{"formula": "the reaction Al(N(CH3)2)3* + ZrCpCl3* → Al(N(CH3)2)3Cl* + ZrCpCl2* on Al-terminated D023-ZrAl3(110)", "xc": "harmonic transition-state theory on optB88-vdW//rev-vdW-DF2", "remark": "the same calculation in rev-vdW-DF2 missed its lab check on barriers", "log10 of the forward reaction rate per site in s⁻¹ at unit coverages and 200 °C": 0.5, "log10 of the forward reaction rate per site in s⁻¹ at unit coverages and 300 °C": 2.6, "log10 of the forward reaction rate per site in s⁻¹ at unit coverages and 400 °C": 4.1, "log10 of the backward rate constant in site⁻¹ s⁻¹ at 300 °C and unit coverages": 2.7}
{"formula": "bare Cu2O(111) surface", "case": "C atom (in C11H19O2; bonded to 3 H and C; one of 6 alike) of reacted 2,2,6,6-tetramethyl-3,5-heptanedione (enol) (split into C11H19O2 (on Cu) and H (on O)), coverage 0.81 per nm²", "xc": "r²SCAN ΔSCF on r²SCAN+rVV10 geometries", "remark": "its lab check passed, but had no case like this; another termination may be more stable; the surface is metastable, as it has a lower form; includes a rearrangement of the slab; other products may be lower", "BE(C 1s) relative to E_vac of the surface prior to adsorption (single-line experimental calibration) [eV]": 289.72}
{"formula": "Si dangling bond backed by C_2O in the interface region of SiO2 on the 3C-SiC(001) substrate", "case": "0.8 Å into the 3C-SiC from interface 1, total charge 0, reaction: Si• + H2O → Si-OH + H", "xc": "HSE06", "remark": "one path at one site in one model; the bonds that change differ from those named; not checked against measurements", "EIS − E(DB⁰) − E(H2O, gas) [eV]": -0.08}
{"formula": "Si(100)-(2×1):H with H–Si–Si–H dimers", "case": "C atom (in C5H13AlO; bonded to 3 H and Al; one of 2 alike) of reacted AlMe2(OiPr) (inserted into a surface Si-Si bond), coverage 0.85 per nm²", "xc": "r²SCAN ΔSCF on r²SCAN+rVV10 geometries", "remark": "not checked against measurements; other products may be lower", "initial-state part of the C 1s shift (relative to C bonded to 3 H and Al in gaseous AlMe2(OiPr)) [eV]": -0.10}